Simulation summary

F-43m InP containing 3.1×10²⁰ cm⁻³ of Al_In defects (1.56% of In sites), periodic array of neutral dopants, at the undoped r2SCAN+rVV10 lattice | r2SCAN meta-GGA (remark: not checked against measurements) | mean stress-free linear lattice strain: -0.120 % | lattice strain Δa/a0 normalised by the number of dopant atoms per unit volume: -3.91 Å³ | calculated energy gap change attributable purely to doping-induced lattice strain: 0.021 eV
Zn2SnO4 (P4122) doped with Ge on 6.25% of the Sn sites (7.7×10²⁰ cm⁻³), periodic array of neutral dopants, at the undoped r2SCAN lattice | r2SCAN meta-GGA (remark: not checked against measurements) | mean stress-free linear lattice strain: -0.216 % | eigenstrain along the c axis: -0.229 % | linear strain transverse to c on releasing the cell constraint: -0.209 % | lattice strain Δa/a0 normalised by the number of dopant atoms per unit volume: -2.80 Å³ | calculated energy gap change attributable purely to doping-induced lattice strain: 0.027 eV
HfS2 (P-3m1) with Br replacing 1.04% of the S atoms, i.e. 3.1×10²⁰ Br atoms per cm³, bulk layered crystal, periodic array of neutral dopants, at the undoped r2SCAN+rVV10 lattice | r2SCAN+rVV10 (remark: not checked against measurements) | mean stress-free linear lattice strain: 0.047 % | eigenstrain along the c axis: 0.198 % | linear strain transverse to c on releasing the cell constraint: -0.028 % | lattice strain Δa/a0 normalised by the number of dopant atoms per unit volume: 1.53 Å³ | calculated energy gap change attributable purely to doping-induced lattice strain: 0.007 eV
F-43m ZnSe containing 3.4×10²⁰ cm⁻³ of Ga_Zn defects (1.56% of Zn sites), periodic array of neutral dopants, at the undoped r2SCAN lattice | r2SCAN meta-GGA (remark: not checked against measurements) | mean stress-free linear lattice strain: 0.140 % | lattice strain Δa/a0 normalised by the number of dopant atoms per unit volume: 4.07 Å³ | calculated energy gap change attributable purely to doping-induced lattice strain: -0.018 eV
Ga-site-doped GaN (P63mc, [Ti]/([Ti]+[Ga]) = 2.78%, N_Ti = 1.2×10²¹ cm⁻³), periodic array of neutral dopants, at the undoped r2SCAN lattice, site symmetry m | r2SCAN meta-GGA (remark: not checked against measurements; another form is close in energy, and other methods may prefer it) | mean stress-free linear lattice strain: 0.154 % | eigenstrain along the c axis: 0.069 % | linear strain transverse to c on releasing the cell constraint: 0.197 % | lattice strain Δa/a0 normalised by the number of dopant atoms per unit volume: 1.26 Å³ | calculated energy gap change attributable purely to doping-induced lattice strain: -0.027 eV
Ga-doped MgZnO2 (Pmc2₁) with 3.12% of the Zn sites replaced by Ga (6.6×10²⁰ cm⁻³), ordered alloy, periodic array of neutral dopants, at the undoped r2SCAN lattice | r2SCAN meta-GGA (remark: not checked against measurements) | mean stress-free linear lattice strain: 0.083 % | linear strain along a after variable-cell relaxation: 0.075 % | lattice strain along b if the cell were freed: 0.060 % | eigenstrain along the c axis: 0.114 % | lattice strain Δa/a0 normalised by the number of dopant atoms per unit volume: 1.26 Å³ | calculated energy gap change attributable purely to doping-induced lattice strain: -0.008 eV
I_S-doped wurtzite CdS (P63mc, 1.39% of S sites, 2.8×10²⁰ cm⁻³), periodic array of neutral dopants, at the undoped r2SCAN+rVV10 lattice | r2SCAN meta-GGA (remark: not checked against measurements) | mean stress-free linear lattice strain: 0.256 % | eigenstrain along the c axis: 0.331 % | linear strain transverse to c on releasing the cell constraint: 0.219 % | lattice strain Δa/a0 normalised by the number of dopant atoms per unit volume: 9.24 Å³ | calculated energy gap change attributable purely to doping-induced lattice strain: -0.021 eV
HfS2 (P-3m1) with As on 5.56% of the S sites (1.7×10²¹ cm⁻³), bulk layered crystal, periodic array of neutral dopants, at the undoped r2SCAN+rVV10 lattice | r2SCAN+rVV10 (remark: not checked against measurements) | mean stress-free linear lattice strain: -0.352 % | eigenstrain along the c axis: -1.565 % | linear strain transverse to c on releasing the cell constraint: 0.254 % | lattice strain Δa/a0 normalised by the number of dopant atoms per unit volume: -2.13 Å³ | calculated energy gap change attributable purely to doping-induced lattice strain: -0.054 eV
Tc-substituted 2H-MoS2 (P63/mmc, 4.17% of Mo replaced, N_Tc = 7.7×10²⁰ cm⁻³), bulk layered crystal, periodic array of neutral dopants, at the undoped r2SCAN+rVV10 lattice, site symmetry mm2 | r2SCAN+rVV10 (remark: not checked against measurements; another form is close in energy, and other methods may prefer it) | mean stress-free linear lattice strain: -0.007 % | eigenstrain along the c axis: -0.076 % | linear strain transverse to c on releasing the cell constraint: 0.028 % | lattice strain Δa/a0 normalised by the number of dopant atoms per unit volume: -0.09 Å³ | calculated energy gap change attributable purely to doping-induced lattice strain: -0.005 eV
MgZnO2 (Pmc21) with Hf on 6.25% of the Zn sites (1.3×10²¹ cm⁻³), ordered alloy, periodic array of neutral dopants, at the undoped r2SCAN lattice | r2SCAN meta-GGA (remark: not checked against measurements) | mean stress-free linear lattice strain: 0.657 % | linear strain along a after variable-cell relaxation: 0.125 % | lattice strain along b if the cell were freed: 0.139 % | eigenstrain along the c axis: 1.706 % | lattice strain Δa/a0 normalised by the number of dopant atoms per unit volume: 4.96 Å³ | calculated energy gap change attributable purely to doping-induced lattice strain: -0.083 eV